When Si–N scission by H2O (aq, H3PO4-assisted) at corner SiF-NH of cage Si4(NH)6 (Si3N4 cluster model, H at other corners) (3 additional explicit water molecules, 1 M etchant, associative mechanism) is calculated with ωB97M-V/SMD//B3LYP-D4 (remark: this method missed its lab check), the ΔG(separated reactants → adduct Int2) at 25 °C is -22.1 kJ/mol.
We ran ωB97M-V/SMD//B3LYP-D4 on the aqueous cleavage of the Si-Si bond of SiH2(OH)-SiH(SiH3)2 (a cluster model of silicon) by HF2⁻ (3 further explicit waters, etchant at 1 mol/L, associative path) (remark: this method missed its lab check) and found that its relative Gibbs energy ΔG of INT2 (bond cleaved, incoming group bound to the central atom, 25 °C, separated reactants as zero) is 28.0 kJ/mol.
We ran LC-ωPBE-D3(BJ)/SMD//B3LYP-D4 on Si–N bond cleavage by HF together with H3O⁺ in the silicon nitride cluster model Si(NHSiH3)2F-NHSiH3 in aqueous solution (explicit solvation by 3 extra waters, 1 molar etchant in preassociated form, associative channel) (remark: this method missed its lab check) and found that its ΔG(separated reactants → adduct Int2) at 25 °C is -19.0 kJ/mol.